{"formula": "Ru2TaZrBa4O12", "sg": "R-3m", "xc": "MACE-MPA-0 (machine-learned potential)", "remark": "doubtful: the cell and its end members may not have kept one structure", "excess enthalpy over a mechanical mixture of R-3m Ba4ZrRu3O12 and R-3m Ba4ZrTa3O12 [meV per atom]": -47.66}